- H-covered Ru(0001) (θ = 1 ML, fcc sites), Br atom (bonded to Ru of the surface) of reacted Br2 (split into 2 × Br (on Ru)), surface coverage 0.99 nm⁻²: r2SCAN ΔSCF on r2SCAN+rVV10 geometries (remark: not checked against measurements; other products may be lower) change in Br 3d5/2 binding energy from that of Br bonded to Br in Br2 vapour, after adding the surface's pre-adsorption work function -5.46 eV, Br 3d5/2 XPS shift, initial-state part (ref. Br bonded to Br in Br2 gas, Φ of adsorbate-free surface added) -2.08 eV, final-state relaxation contribution to the Br 3d5/2 chemical shift referenced to Br bonded to Br in the free Br2 molecule with the pre-adsorption surface work function added -3.38 eV